WSi (P4/nmm), (101) surface, 11.0 Å film by HISS => DOS within ~0.2 eV of E_F 0.188 states/eV per atom
BaGa3Al (No. 107) by N12 => DOS within ~0.2 eV of E_F 0.296 states/eV per atom
Ba5Zn4Ga (No. 123) by r2SCAN => DOS within ~0.2 eV of E_F 0.703 states/eV per atom
Ca5RhPd4 (No. 123), (1 1 0) slab, d_slab = 9.9 Å by r2SCAN+SOC => DOS within ~0.2 eV of E_F 0.373 states/eV per atom
MnGeTe3 (No. 148), 2D form, thickness 1 layer by r2SCAN+rVV10 => DOS within ~0.2 eV of E_F 0.504 states/eV per atom, spin polarisation of the electronic states near the Fermi level 99.65 %, maximum site-projected spin moment 4.232 μ_B
Mg2Sc3Ni2, (110)-cut slab, roughly 11 angstroms thick, using the ordered phase's crystallographic axes by PBEsol => DOS within ~0.2 eV of E_F 1.046 states/eV per atom, spin polarisation of the electronic states near the Fermi level 11.07 %, maximum site-projected spin moment 0.328 μ_B
CaGe3, (101) film, about 13 Å thick, with Ga for the outermost Ge by r2SCAN => DOS within ~0.2 eV of E_F 0.325 states/eV per atom
NbCoGe (P63mc) by r2SCAN (remark: doubtful: the average over energy may be far from the value at the Fermi level itself, and can even change the other way) => DOS within ~0.2 eV of E_F 0.250 states/eV per atom